DFT results

Within SevenNet-l3i5 (machine-learned potential), W5S6 (P-31c) is found to have a V/N of 15 A^3/atom.
C24H12B2N4S4 (P-1) (at 1.5 GPa) was studied in r2SCAN+D4, where its theoretical smallest direct gap equals 0.690 eV.
PdCo2B (Cmcm) was studied in DFT-r2SCAN, where its net magnetic moment μ equals 0.7 μB/atom.
CdMg7S6Se2 (P3m1) was studied in DFT-r2SCAN, where its V/N equals 24 A^3/atom.
Within DFT-PBEsol, Y3SiN (Cmcm) is found to have a heat of formation of -1.1 eV per atom.
Within optB88-vdW, C14 Cr2Ti is found to have a theoretical energy gap of 0.0 eV.
Cu3Ag5 (I4mm) was studied in DFT-r2SCAN, where its bulk modulus K equals 118 GPa.
Within B3PW91, Sc2CuAgO4 (P-6m2) is found to have a theoretical smallest direct gap of 3.967 eV.
Within DFT-r2SCAN, Ru5Rh3 (P2/m) is found to have a DOS near E_F (about ±0.2 eV) of 0.956 states/eV per atom.
Within DFT-r2SCAN, RhGe2 (Fm-3m) is found to have a ρ of 8.083 g/cm^3, an avg. NN distance r_NN of 2.549 angstrom, a unit cell dimension a of 5.886 angstrom and a mean bond length between the Ge site and its 4 nearest neighbours of 2.549 angstrom.
Sn2Pb3Se5 (I4/mmm) was studied in TM (remark: doubtful: it includes the strain energy of another functional's geometry), where its heat of formation equals -0.5 eV per atom.
PbK2Br4 (C2/m) was studied in PET-MAD-S 1.6 (machine-learned potential), where its bulk modulus K equals 15 GPa.
SnAuZr (P-6m2) was studied in SCAN+rVV10 (remark: doubtful: it includes the strain energy of another functional's geometry), where its ΔE (vs. Pnma phase) equals 23.32 meV atom⁻¹.
CoFe2Pt3 (Pmm2) was studied in TM, where its net magnetic moment μ equals 1.4 μB/atom.
Within PBEsol+SOC, CuTa2Ti (P4mm) is found to have a DOS near E_F (about ±0.2 eV) of 1.003 states/eV per atom and an average Fermi velocity of 3.289 10⁵ m/s.
Within DFT-PBEsol, Rh9CrV2 (P4/mmm) is found to have a heat of formation of -0.3 eV per atom.
Within AM05, NiPdF6 (R-3) (spins parallel) is found to have a net magnetic moment μ of 0.2 μB/atom. When NiPdF6 (LiSbF6 type, R-3) is measured, the saturation moment per atom is 0.177 μB (4.2 K, magnetization vs 1/H).
Within DFT-r2SCAN, LiNa4I5 (R-3m) (-1% biaxial strain in the (11-20) plane) is found to have an average electron effective mass of 0.29 m₀.
Within DFT-HSE06, CoAu2Nb (P4/mmm) (remark: doubtful: the cell isn't fully relaxed) is found to have a theoretical energy gap of 0.0 eV.
PdLaSi2 (Cmcm) was studied in HSE12+SOC (remark: doubtful: the k-mesh, or the interpolation on it, may be too coarse), where its DOS near E_F (about ±0.2 eV) equals 0.312 states/eV per atom.
Within optB86b-vdW, Au6LuY (Pmm2) (+1.5% uniaxial strain along [001]) is found to have a DOS near E_F (about ±0.2 eV) of 0.327 states/eV per atom.
calcium orthovanadate (C2/m) (-2.25% uniaxial strain along [010], other dimensions held) was studied in DFT-r2SCAN (remark: doubtful), where its directionally averaged hole effective mass (harmonic mean) equals 2.567 m₀.
HgCsSbCl6 (P312) was studied in DFT-HSE06, where its ρ equals 3.371 g/cm^3, its avg. NN distance r_NN equals 2.763 angstrom, its unit cell dimension a equals 7.021 angstrom, its lattice parameter c equals 7.707 angstrom and its mean bond length between the Sb site and its 6 nearest neighbours equals 2.664 angstrom.
dolomite (MgCaC2O6) (-0.8% uniaxial strain along [11-20]) was studied in DFT-r2SCAN, where its lattice parameter c equals 15.98 angstrom, its ρ equals 2.884 g/cm^3, its avg. NN distance r_NN equals 1.472 angstrom, its shortest Ca–X distance (X in the first shell) equals 2.374 angstrom, its maximum first-shell bond length around calcium equals 2.376 angstrom and its mean transverse normal strain equals 0.278 %. Experiment gives unstrained MgCaC2O6 (dolomite, R-3) a = 4.807, c = 16.003 Å (natural crystal, Mg site 1% Ca) and a density of 2.85 g/cm³.